First-principles data

GGA-PBEsol run on P₂Se₅ (Fdd2), (100)-plane biaxial strain: -1.2% finished: longest Se–X distance (X = first-shell neighbor) = 2.357 Å, lattice strain perpendicular to the (100) planes = 0.459 %
rev-vdW-DF2 run on PbCdSe₂ (P4mm) finished: D_calc = 7.144 g/cm3, average nearest-neighbor distance = 2.795 Å, unit-cell edge length a = 5.302 Å, unit-cell edge length c = 3.949 Å, avg. NN distance at the Pb site (4 neighbors) = 3.075 Å
GGA-PBE run on HfSnSSe3, sheet, +3% biaxial strain in its plane (remark: doubtful) finished: CBM depth below vacuum = 5.7 eV
PET-OMat-S (machine-learned potential) run on Si₄C₃Ge (P-4m2) finished: C44 = 89.85 GPa, polycrystalline Poisson's ratio ν (Hill average) = 0.274, Vickers hardness predicted by an empirical model = 12.21 GPa, vL (polycrystal) = 8.442 km s⁻¹, vt (polycrystal) = 4.708 km s⁻¹, Debye temperature from elastic wave velocities = 671.2 K
SCAN run on Sc₂AlN₃ (C2/m), C2/m configuration, 44% heteroatomic pairs finished: calculated band-gap energy = 0.8 eV
rev-vdW-DF2 run on Ga₄SeTe₅ (R-3m) finished: density of states N(E) averaged over approximately EF ± 0.2 eV = 0.412 states/eV per atom
LDA (VWN) run on YPtBi (P42/mmc) finished: density of states N(E) averaged over approximately EF ± 0.2 eV = 0.532 states/eV per atom
PET-OMAD-S (machine-learned potential) run on ScInN2 (R-3m) finished: lowest zone-center optical phonon frequency (negative if imaginary) = 145.9 cm⁻¹
rVV10 run on Fe2CoMn (P4/mmm) finished: density of states at the Fermi level = 1.240 states/eV per atom, ⟨vF⟩ = 2.136 10⁵ m/s, spin polarization near EF = -4.25 %, largest on-site spin moment = 2.230 μ_B
GGA-PBEsol run on NbW₃Si₈ (Cmmm) finished: ΔHf = -0.5 eV per atom
GGA-PBEsol run on Mn₂Fe₂CoNi₃ (P4mm), (001)-plane biaxial strain: +1.5% finished: net spin moment = 1.1 μ_B/atom
GGA-PBE run on RhCu₂Al₆ (C2/m) finished: ΔHf = -0.3 eV per atom